gas-phase dissociative electron attachment e⁻ + ZrCl2(NEtMe) → ZrCl(NEtMe) + Cl⁻ by r2SCAN-D4//ωB97X-D3(BJ) (remark: not checked against measurements; a ground state's spin is unsure) -> thermodynamic threshold energy at 0 K 1.81 eV
bare Ru(0001) surface, reaction [C5H6O2]H* + Hf(NEtMe)4 → [C5H6O2]Hf(NEtMe)3* + HNEtMe (Hf(NEtMe)4 = tetrakis(ethylmethylamido)hafnium) at a full inhibitor layer of acetylacetone (enol) (bound by Hacac → C5H7O2* + ½ H2; 2.5 per nm²), 1.57 nm² cell by r2SCAN+rVV10 (remark: not checked against measurements) -> reaction energy from the separated reactants to the adsorbed products -1.55 eV, reaction energy from the separated reactants to the separated products -0.80 eV